With HSE, we obtain for CdCu2GeTe4 [I-42m, tetragonal] a calculated smallest direct band-gap energy Eg,dir of 0.74 eV.
Calculations on BS [P6_3/mmc, hexagonal] with HSE06+D3 yield a calculated smallest direct band-gap energy Eg,dir of 3.91 eV, a theoretical density of 2.71 g/cm^3 and a decomposition energy ΔEd (compound minus competing phases) of 6 meV/atom.
With HSE, we obtain for AlGaSiO4 [Pna2_1, orthorhombic] a calculated smallest direct band-gap energy Eg,dir of 4.06 eV and a calculated Eg^SOC of 3.80 eV.
Calculations on Sn2HgMgP4 [I-4, tetragonal] with HSE yield a calculated smallest direct band-gap energy Eg,dir of 1.35 eV.